First-principles data

Task: estimate the DFT-HSE06 result for the Nb-Ga compound Nb3Ga in No. 59.
Answer: mean density of states in a window of roughly ±0.2 eV centred on E_F 0.547 states/eV per atom